{"compound": "amorphous Ge0.25As0.24Te0.133Se0.377", "method": "DFT-HSE06", "remark": "a learned potential made the glass", "calculated band gap E_g excluding band-tail states [eV]": 1.80}